Calculated properties

PET-OMat-S (machine-learned potential) run on Al3 Cu2 Rh1 [P3̄m1, No. 164] (remark: without LO-TO splitting) finished: highest zone-center phonon frequency = 308 cm⁻¹
MACE-MPA-0 (machine-learned potential) run on Nb2MoNi [P4/mmm] (remark: without LO-TO splitting) finished: highest zone-center phonon frequency = 199 cm⁻¹
DFT-PBEsol run on Bi3 Cu3 Se1 Te5 [Cm, No. 8] (remark: without LO-TO splitting) finished: highest zone-center phonon frequency = 209 cm⁻¹
DFT-r2SCAN run on Co2 Ni1 Sn1 [P4/mmm, No. 123] (remark: without LO-TO splitting) finished: highest zone-center phonon frequency = 253 cm⁻¹
DFT-PBEsol run on Co2 Nb1 Si4 Ti1 [P4̄m2, No. 115] (remark: without LO-TO splitting) finished: highest zone-center phonon frequency = 453 cm⁻¹
DFT-PBEsol run on Al2 Co2 Fe1 Ir1 Ti2 [P4̄m2, No. 115] (remark: without LO-TO splitting) finished: highest zone-center phonon frequency = 384 cm⁻¹
BEEF-vdW run on Cu1 Pt1 Ru1 Ta1 [Pmmm, No. 47] (remark: without LO-TO splitting) finished: highest zone-center phonon frequency = 213 cm⁻¹
PET-MAD-S 1.6 (machine-learned potential) run on Ag2 Ba3 Sb4 [C2/m, No. 12] (remark: without LO-TO splitting) finished: highest zone-center phonon frequency = 152 cm⁻¹
DFT-PBEsol run on Na2 O6 Ru1 Sc1 [Fm3̄m, No. 225] (remark: without LO-TO splitting) finished: highest zone-center phonon frequency = 851 cm⁻¹
SevenNet-l3i5 (machine-learned potential) run on F5 K2 Na1 O1 Zr1 [I4mm, No. 107] (remark: without LO-TO splitting) finished: highest zone-center phonon frequency = 791 cm⁻¹
r2SCAN+D3(BJ) run on C20H20S2 [P-1] (remark: without LO-TO splitting) finished: highest zone-center phonon frequency = 3178 cm⁻¹
PET-OMat-S (machine-learned potential) run on Ge1 Ir4 Pd4 Si3 [I4mm, No. 107] (remark: without LO-TO splitting) finished: highest zone-center phonon frequency = 439 cm⁻¹